formula; method; remark; result
amorphous Al75Ba15Hf10 oxide; r2SCAN; a learned potential made the glass; static k value 10.4
amorphous Hf81Zr19 oxide; r²SCAN+rVV10; a learned potential made the glass; "gravimetric density 8.666 g/cm^3; Young's modulus E 149 GPa; mean cationic coordination number ⟨CN⟩ 6.50; mean bond length 2.113 Å; energy of formation ΔEf -3.71 eV per atom"
amorphous Zr50Te50 oxide; r²SCAN with HSE06's shift; a learned potential made the glass; "theoretical Tauc gap 4.07 eV; RI at 633 nm 2.125"
melt-quenched amorphous tantalum zirconium barium silicon oxide (Zr/(Ta+Zr+Ba+Si) = 0.15, Ba/(Ta+Zr+Ba+Si) = 0.09, Si/(Ta+Zr+Ba+Si) = 0.08); r2SCAN; a learned potential made the glass; static k value 17.4